DFT results

LiH (Fm-3m), (110) surface, 4.2 Å film by PBEsol -> height difference between the highest and lowest nuclei in the film 2.757 Å